Computed values

1. ZrVN2 (P4/mmm): GGA-PBEsol (remark: doubtful) spin polarisation near the Fermi level 25.57 %, largest spin moment on one atom 0.520 μB
2. ZrSiO4 (F-43m, #216), -1.5% biaxial strain in the (110) plane, other dimensions held: SevenNet-0 (machine-learned potential) lowest optical phonon at the zone centre (negative if imaginary) -94.01 cm⁻¹
3. InP (P6_3/mmc, #194): GFN1-xTB (tight binding) energy relative to the zinc blende structure 109.8 meV/atom
4. HgCd2S2Se (P3m1, #156), -2.4% biaxial strain in the (0001) plane: GGA-PBEsol volume 25.4 Å³ per atom
5. ReWS3Se (P3m1, #156): LDA (VWN) calculated band gap 0.00 eV
6. YAl3N4 (P3m1, #156): HSE06@PBE calculated smallest direct gap 3.883 eV
7. CsRbGe2Cl6 (Pm, #6): SevenNet-0 (machine-learned potential) volume 35.7 Å³ per atom
8. CsCuF2 (R-3m, #166): LDA volume 15.6 Å³ per atom
9. Ca3GeS (Imma): r²SCAN lattice constant a 7.287 Å, lattice constant b 10.74 Å, lattice constant c 7.265 Å, density 2.628 g/cm³, mean distance to the nearest neighbour 2.774 Å, shortest distance from Ca to its first shell of neighbours 2.703 Å
10. Sc2MgTl (Fm-3m, #225): SCAN volume 22.2 Å³ per atom
11. Ga3Al2N5 (I-4m2, #119): r²SCAN volume 11.0 Å³ per atom
12. Mg5ZnO6 (C2/m, #12), -1.5% biaxial strain in the (010) plane: rigid-ion Morse (force field) volume 9.3 Å³ per atom